Calculated properties

Compound; Symmetry; System; Method; Result
Pt₂PdSi₂; P4/mbm; -; DFT-r2SCAN; mean density of states in a window of roughly ±0.2 eV centred on EF 0.129 states/eV per atom
Ti2VNi3; R-3m; +2% uniaxial strain along [1-100], other dimensions held; vdW-DF2; mean density of states in a window of roughly ±0.2 eV centred on EF 1.449 states/eV per atom
Mg₄Pt₂PdIn; R3̄m; -; DFT-HSE06; mean density of states in a window of roughly ±0.2 eV centred on EF 0.279 states/eV per atom
β1-trinickel silicide; -; +2.4% shear deformation between [110] and [001]; DFT-HSE06; "mean density of states in a window of roughly ±0.2 eV centred on EF 0.330 states/eV per atom; Fermi-surface average of vF 1.927 10⁵ m/s; strain energy per atom 2.623 meV/atom; tangential stress 3.347 GPa"